DFT results

Crystal  Space group  Case  Functional  Remark  Result
aluminium arsenide  -  C_Al, +1 charge state, 1 × 10²⁰ defects per cm³, excluding phonon scattering by free carriers  HSE06 (partly with r2SCAN force constants) + T-matrix and Boltzmann transport  the same calculation in r2SCAN missed its lab check on dopants that give free carriers; the defect's scattering is probably a little low  reduction of the lattice thermal conductivity at 300 K 52 %; added thermal resistivity at 300 K 11 m K/kW
4 ML WS2 with layer sequence (AbA)(BcB)(AbA)(BaB)  -  stacking sequence read from the bottom up, capital letters denote anions  optB86b-vdW  not checked against measurements  mean electrostatic potential at layer 2's atoms minus layer 1's (from the bottom) -48.9 mV; mean electrostatic potential at layer 3's atoms minus layer 2's (from the bottom) 56.4 mV; mean electrostatic potential at layer 4's atoms minus layer 3's (from the bottom) -7.4 mV
amorphous indium gallium zinc oxide with an atomic ratio of In:Ga:Zn = 2:1:1  -  Zn atom (bonded to 4 O; 3.70 Å from the defect) at interstitial H (charge -1; as H on metal; nearest metals Ga at 1.6 Å, In at 2.1 Å, Ga at 2.9 Å, Ga at 3.3 Å and Ga at 3.7 Å)  HSE06 on r2SCAN geometries  such values missed their lab check; a learned potential made the glass; usually not the lowest form at this charge; includes a lasting rearrangement of the glass  quadrupole coupling C_Q of ⁶⁷Zn -21.7 MHz
cobalt disilicide  Fm-3m  fluorite-type structure, under a constant hydrostatic pressure of 4 GPa, in shear on (001) along [110], other stresses relaxed, stress and strain counted from the hydrostatic state  RPBE  not checked against measurements; in r2SCAN an instability sets in before the peak  ideal shear strength (first peak of the true stress) 24.1 GPa; engineering shear strain at the peak stress 35 %
tetragonal HfO2:Y,Ta (P42/nmc, 6.25% Y and 6.25% Ta relative to all cations)  -  εxx = εyy = 0% referred to the polar phase's (001) plane, this phase's own lowest-energy orientation, one SQS realization, Hf28Y2Ta2O64  r2SCAN+rVV10  the tetragonal cell is distorted, and is tetragonal only on average  effective coordination number of Y 7.5; mean bond length of Y 2.303 Å; effective coordination number of Hf 6.5; mean bond length of Hf 2.126 Å; effective coordination number of Ta 5.1; mean bond length of Ta 1.959 Å
gaseous CF2CI  -  -  ωB97M-V//ωB97X-D3(BJ)  not checked against measurements  adiabatic ionization energy 8.80 eV
amorphous InGaZnO4 of low density (4.75 g/cm³)  -  O atom (neighbours Ga at 1.85 Å (which has 4 O), Zn at 1.91 Å (3 O), Ga at 1.92 Å (3 O); 3.11 Å from the defect) at an O vacancy holding two H (charge +1; as H2; the missing O was bonded to 1 Ga and 2 Zn; nearest metals Ga at 1.8 Å, Zn at 2.6 Å, Zn at 2.8 Å, In at 3.1 Å and Ga at 3.7 Å)  DFT (r2SCAN)  a learned potential made the glass; the structure isn't a minimum in HSE06; this form is never the stable one in HSE06  net s spin on the atom (in its PAW sphere) 0.011 electrons; net p spin on the atom (in its PAW sphere) 0.065 electrons
interstitially incorporated O2 molecule in amorphous indium-gallium oxide (In:Ga molar ratio of 1:1)  -  Fermi level at the CBM, referenced to gas-phase O2  HISS  a learned potential made the glass; not checked against measurements, and a related check on crystals missed; without dispersion  standard deviation over sites beside voids of the formation energy (charge 0) 0.44 eV; standard deviation over sites beside voids of the formation energy (charge -1) 0.27 eV; standard deviation over sites beside voids of the formation energy (charge -2) 0.62 eV
corundum (aluminium oxide)  -  C_Al–N_O, q = -1, S = 1/2, approximately C1 symmetry  PBEsol on HSE06 geometries  this charge is never the stable one  net spin on all the Al atoms 0.10 electrons; net spin on all the C atoms 0.59 electrons; net spin on all the N atoms 0.11 electrons; net spin on all the O atoms 0.21 electrons
rutile cell of 16 TiO2 formula units with 2 Ti replaced with Lu and 1 O atom removed  -  energetically most favorable arrangement found, no external stress, P1 space group, axes of the rutile parent cell with a ≤ b, single-domain fixed-cell response at 0 K  DFT (LDA)  the same calculation in r2SCAN+rVV10 missed its lab check; the rutile cell can't hold a distortion that may lower it; a very soft mode makes the permittivity uncertain along one axis; the cell is polar, so this may be a frozen ferroelectric's response; undoped rutile TiO2 comes out much too soft  lowest principal static permittivity 37.1; middle principal static permittivity 86.3; highest principal static permittivity 243
gas-phase electron-impact dissociative ionization e + InH2I → InHI⁺ + H + 2e  -  -  B2GP-PLYP-D3(BJ)//ωB97X-D3(BJ)  not checked against measurements  thermochemical threshold energy at 0 K 9.78 eV
isolated Kr⁰–Zr⁰ atom pair  -  lowest electronic state found, relative to the separated-atom limit  scalar-relativistic r2SCAN  not checked against measurements  interaction energy (0.3 Å apart) 9086.0 eV; interaction energy (0.35 Å apart) 6072.2 eV; interaction energy (0.4 Å apart) 4231.1 eV; interaction energy (0.45 Å apart) 3082.9 eV; interaction energy (0.5 Å apart) 2246.6 eV; interaction energy (0.6 Å apart) 1205.9 eV
gas-phase reaction GaH2F → GaH + HF  -  -  PBE0-D3(BJ)  not checked against measurements  reaction enthalpy at 298 K 156.4 kJ/mol; reaction entropy at 298 K and 1 bar 120 J/(mol K)
gas-phase dissociative electron attachment e⁻ + Cu(acac)(N2) → Cu(N2) + acac⁻  -  acac: acetylacetonato  ωB97M-V//ωB97X-D3(BJ)  not checked against measurements; a ligand is only loosely held, with no true bond  thermochemical threshold energy at 0 K 1.34 eV
one Ag atom on free-standing monolayer 1H-MoS2 with one S vacancy in the upper face, at 2% biaxial tension  -  at the transition state for passing through  r2SCAN+rVV10  -  height above the sheet's mid-plane -1.69 Å; Bader charge of Ag 0.29 e; Hirshfeld moment of Ag 0.01 μB; net spin moment 1 μB; shortest Ag-S distance 2.26 Å; shortest Ag-Mo distance 2.67 Å
gaseous MoCl(CO)5  -  name: pentacarbonylchloromolybdenum  ωB97M-V without VV10//ωB97X-D3(BJ)  not checked against measurements  mean static electronic polarizability 20.5 Å³
a shorted capacitor of tetragonal (P4mm) BaTiO3 (001) between Co-ended CoAl(001) electrodes  -  16 cation planes thick, ending in TiO2 below and BaO above, CsCl-type CoAl strained to fit the film, abrupt single-domain model, at the bottom electrode  spin-polarized r2SCAN+rVV10 on geometries relaxed without spin  the same calculation in r2SCAN+rVV10 missed its lab check; carriers spilled into the film in r2SCAN+rVV10, so barriers and fields reflect a pinned band edge, not the interface; sensitive to spin; includes any change in the interface's bonding  change in the electron barrier on polarization switching (pointing away from the electrode minus toward it) 0.48 eV
reaction [MoO4]²⁻ + C6H6O2 ⇌ [MoO3(C6H4O2)]²⁻ + H2O in aqueous solution  -  ligand, in any protonation state: catecholate  ωB97M-V/SMD//B3LYP-D4 with no outer waters  not checked against measurements, and ωB97M-V/SMD's mean absolute error on binding constants is 8.1 log units  log10 of the equilibrium constant at 25 °C 1.6; standard Gibbs energy of reaction at 25 °C -9.3 kJ/mol
elemental ruthenium  P63/mmc  Ru-site Ir at an ⟨a⟩ edge dislocation of the prismatic slip system, b = 1/3⟨11-20⟩, line direction [0001], slip plane (1-100), one defect per 8.5 Å of dislocation line  DFT (PBEsol)  -  distance from Ir to its nearest atom (in the bulk) 2.64 Å; Löwdin charge of Ir (in the bulk) 0.27 e
GaEt3 adsorbed on hydroxylated hexagonal La2O3(0001), with 10.0 OH per nm²  -  coverage 0.83 per nm², intact  rev-vdW-DF2//r2SCAN+rVV10  not checked against measurements; one of several forms of this termination; the surface is metastable, as it has a lower form  adsorption energy (negative if bound) -1.41 eV
hydroxylated anatase TiO2(001), with 4.7 terminal OH per nm²  -  N atom (in C8H25HfN4; bonded to 2 C and Hf, and to Ti of the surface) of reacted Hf(NMe2)4 (turned into C8H25HfN4 (with H from the slab, on O and Ti)), coverage 0.78 per nm²  r2SCAN on r2SCAN+rVV10 geometries  the real surface's full reconstruction is left out; other products may be lower  Bader charge of N (ground state) -1.25 e; Bader charge of N (with the core hole, counting its charge) -1.20 e; adsorbate's gain of Bader electrons with the core hole (which overstates the charge transfer) 0.29
low quartz (silicon(IV) oxide)  -  Ir_i, spin-1 center in the +1 charge state, symmetry close to C2  r2SCAN on HSE06 geometries  -  net spin on all the Ir atoms 1.67 electrons; net spin on all the O atoms 0.33 electrons; net spin on all the Si atoms 0.00 electrons
H-covered Si(001)-2×1 with rebonded SB steps  -  reaction H* + H* → H2(g) (recombinative desorption) at two neighbouring rebonded atoms at a step's foot (Si-H and Ge-H), 4.73 nm² cell  HSE06-D3(BJ)//r2SCAN+rVV10  r2SCAN+rVV10 missed its lab check on barriers  activation barrier 1.99 eV; reverse barrier (from the adsorbed products) 0.02 eV; overall barrier (largest rise from any state to a later one, desorption included) 2.04 eV
gaseous HfI(NMe2)3  -  name: tris(dimethylamido)iodohafnium  ωB97M-V//ωB97X-D3(BJ)  not checked against measurements; probably a little low, as the bonds to iodine come out too short; the ion is at best metastable  anion vertical detachment energy 0.99 eV